Task: estimate the DFT-r2SCAN result for the 151Eu Mössbauer parameters of EuNi2B2C in I4/mmm.
Answer: δ(Eu) relative to EuF3 -5.5 mm/s

Q: What does r²SCAN+rVV10 give for the 151Eu Mössbauer parameters of TlEuI3 in Cmcm?
A: The δ(Eu) relative to EuF3 is -13.3 mm/s, the Eu quadrupole interaction eQV_zz is 2.42 mm/s, the principal component of the electric field gradient at the europium site is 1.93 ×10²¹ V/m² and the asymmetry parameter of the electric field gradient at Eu is 0.32.

Task: estimate the DFT-r2SCAN result for the 151Eu Mössbauer parameters of EuTiN2 in Pmmn.
Answer: δ(Eu) relative to EuF3 -8.5 mm/s, Eu quadrupole interaction eQV_zz -5.55 mm/s, principal component of the electric field gradient at the europium site -4.42 ×10²¹ V/m² and asymmetry parameter of the electric field gradient at Eu 0.73

Q: What does DFT-r2SCAN give for the 151Eu Mössbauer parameters of Sr2Eu2SnF10 in I4/mmm?
A: The δ(Eu) relative to EuF3 is -14.1 mm/s, the Eu quadrupole interaction eQV_zz is 0.12 mm/s, the principal component of the electric field gradient at the europium site is 0.095 ×10²¹ V/m² and the asymmetry parameter of the electric field gradient at Eu is 0.00.